Calculated properties

Task: estimate the PBEsol ΔSCF on r²SCAN+rVV10 geometries result for a surface O atom (bonded to Si, and to Sc of the adsorbate; 0.4 Å below the adsorbate-free surface's top heavy atom) beside the adsorbed product of the step O-Sc(C5H5)2* + O3 → O-Sc(C5H5)(C5H5O3)* (earlier: ScCp3 binds at O-H and loses Cp as CpH) on α-cristobalite SiO2(101) with 4.9 single silanols per nm² (coverage 0.61 per nm²) (remark: its lab check passed, but had no case like this; the product may have lower forms).
Answer: core-level O 1s binding energy (from the vacuum level of the adsorbate-free surface, calibrated to one measured line) 536.08 eV and core-level O 1s binding-energy shift (relative to the substrate's own line) -1.86 eV

Q: What does r²SCAN ΔSCF on r²SCAN+rVV10 geometries give for a surface O atom (bonded to H and 2 Zn; accepting an H bond from N; 0.4 Å above the adsorbate-free surface's top heavy atom) beside intact adsorbed HNMe2 on hydroxylated wurtzite ZnO(0001), with 5.6 bridging OH per nm² (coverage 0.92 per nm²) (remark: the slab has an unscreened polarization field; the slab's own field lowers the top's lines by roughly 0.2 eV against the substrate's; a bond of the surface opens)?
A: The core-level O 1s binding energy (from the vacuum level of the adsorbate-free surface, calibrated to one measured line) is 534.58 eV, the core-level O 1s binding-energy shift (relative to the substrate's own line) is 1.30 eV and the initial-state part of the O 1s shift (relative to the substrate's own line) is 0.26 eV.

Task: estimate the HSE06 ΔSCF on r²SCAN+rVV10 geometries result for a surface O atom (bonded to H and 2 Al, and to Al of the adsorbate; donating 2 H bonds to O; 0.2 Å above the adsorbate-free surface's top heavy atom) beside intact adsorbed Al2Me6 on hydroxylated α-Al2O3(0001), with 15.3 bridging OH per nm² (coverage 0.73 per nm²) (remark: its lab check passed, but had no case like this; partly dissociated, with a bond stretched by over 18%).
Answer: core-level O 1s binding energy (from the vacuum level of the adsorbate-free surface, calibrated to one measured line) 536.42 eV and core-level O 1s binding-energy shift (relative to the substrate's own line) 2.26 eV

Q: What does PBEsol ΔSCF on r²SCAN+rVV10 geometries give for an O atom (bonded to Mo) of intact adsorbed MoOCl4 on surface-fluorinated (-111)-oriented monoclinic HfO2 (fluorine areal density 18.3 nm⁻²) (surface coverage 0.76 nm⁻²) (remark: its lab check passed, but had no case like this; the surface is metastable, as it has a lower form)?
A: The core-level O 1s binding energy (from the vacuum level of the adsorbate-free surface, calibrated to one measured line) is 537.94 eV and the core-level O 1s binding-energy shift (relative to the substrate's own line) is 0.10 eV.